Computed values

Y2Ag2ZrTiS8 [C2/m]; WC (remark: doubtful: it includes the strain energy of another functional's geometry); energy of mixing from YAgZrS4 and YAgTiS4 in the Imma structure: 3.515 meV/atom